Calculations on monoclinic YMg9Ag3 (C2/m) with r2SCAN yield an yttrium 4d occupation number per atom of 2.7, an Y 4d-band center vs. EF (occupied states) of -1.15 eV, a silver 4d occupation number per atom of 9.9 and an Ag 4d-band center vs. EF (occupied states) of -5.28 eV.
With r2SCAN, we obtain for tetragonal BaYPt (P4/nmm) a barium 5p occupation number per atom of 5.9, a Ba 5p-band center vs. EF (occupied states) of -14.28 eV, an yttrium 4d occupation number per atom of 2.2, an Y 4d-band center vs. EF (occupied states) of -2.12 eV, a platinum 5d occupation number per atom of 9.1 and a Pt 5d-band center vs. EF (occupied states) of -3.37 eV.
With r2SCAN, we obtain for orthorhombic MgPdPt2O6 (Cmmm) a palladium 4d occupation number per atom of 8.5, a DOS-weighted average of E − E_VBM over occupied Pd 4d states of -2.64 eV, a platinum 5d occupation number per atom of 7.7, a DOS-weighted average of E − E_VBM over occupied Pt 5d states of -4.30 eV, an oxygen 2p occupation number per atom of 4.9 and a DOS-weighted average of E − E_VBM over occupied O 2p states of -4.73 eV.
With r²SCAN+rVV10, we obtain for triclinic C8H9NO3 (P-1) a nitrogen 2p occupation number per atom of 3.7 and a DOS-weighted average of E − E_VBM over occupied N 2p states of -6.14 eV.
With r²SCAN+U+rVV10, we obtain for monoclinic SrIn2TiF8 (P2/m) a fluorine 2p occupation number per atom of 5.6 and a DOS-weighted average of E − E_VBM over occupied F 2p states of -5.08 eV.
Calculations on orthorhombic Na2Ga3Sb3 (Pnma) with r²SCAN+rVV10 yield a gallium 4s occupation number per atom of 1.2, a DOS-weighted average of E − E_VBM over occupied Ga 4s states of -6.71 eV, a gallium 4p occupation number per atom of 2.1, an antimony 5s occupation number per atom of 1.5, a DOS-weighted average of E − E_VBM over occupied Sb 5s states of -9.19 eV and an antimony 5p occupation number per atom of 3.6.
With r2SCAN, we obtain for monoclinic SrGaTeO5 (C2/c) a tellurium 5p occupation number per atom of 1.4, a Te 5p-band center vs. EF (occupied states) of -7.49 eV, an oxygen 2p occupation number per atom of 5.0 and an O 2p-band center vs. EF (occupied states) of -4.54 eV.
Calculations on hexagonal CeYH2Br4 (P-6m2) with r²SCAN+rVV10 yield a bromine 4p occupation number per atom of 5.3 and a DOS-weighted average of E − E_VBM over occupied Br 4p states of -3.85 eV.